DFT results

compound  space group  case  theory  result  experimental value
double perovskite Bi<sub>2</sub>NiMnO<sub>6</sub>  P2<sub>1</sub>/c  -  r²SCAN  net spin moment 0.50 Bohr magnetons per atom  Bi2NiMnO6 (C2): saturation moment per atom 0.4 μB (bulk)
low-temperature GeS<sub>2</sub>  Fdd2  -  HSE06+D3  calculated band gap E<sub>g</sub> 3.56 eV  GeS2 (amorphous): optical gap 3.2 eV (298 K, approximate)
HfNbC  Pnma  -  r²SCAN  volume per atom 15.2 Å³/atom  -
Zr<sub>3</sub>NiAs<sub>2</sub>  Pnma  sulfur interstitial  r²SCAN  S binding energy (one added atom) 1.33 eV; effective volume of one added sulfur atom 21.2 Å³; difference in total cell magnetic moment (with minus without one interstitial S atom) 0.00 μ_B  -
CuIn2AsTe2  Imm2  -  r2SCAN+rVV10  volume per atom 29.4 Å³/atom  -
TbFeAl  Amm2  (011) surface  r²SCAN  surface energy per unit area 1.34 J/m2  -
Hf<sub>4</sub>Cd<sub>2</sub>O  C2/m  (10-1) face  r²SCAN  work function 4.15 eV  -
NiAs-type ZrTe  P6<sub>3</sub>/mmc  -  r2SCAN+rVV10  crystal elongation from the Wulff construction 1.09; Wulff shape flatness 1; proportion of the equilibrium particle surface occupied by the dominant facet type 60 %; weighted surface energy of the Wulff shape 1.03 J/m2; formation energy E<sub>f</sub> of 5 nm NPs -0.798 eV per atom; ECS sphericity 0.95  -
MnAl<sub>3</sub>  P-6m2  -  r²SCAN  formation energy from the elements -0.16 eV per atom  MnAl3 (phase not stated): formation enthalpy -15.3 kcal/mol (298 K)
SnSb<sub>4</sub>Se<sub>8</sub>  F-43m  (311) face  r2SCAN+rVV10  surface energy per unit area 0.29 J/m2  -
Zr3N  R-3c  dilute S solute  r²SCAN  E<sub>sol</sub>(S) -3.45 eV; solution energy of S referenced to its chemical potential at saturation 0.31 eV; volume change per S solute atom 13.4 Å³  -
Zr<sub>5</sub>NiSn<sub>3</sub>  P6<sub>3</sub>/mcm  -  GGA-PBEsol  formation energy from the elements -0.63 eV per atom  -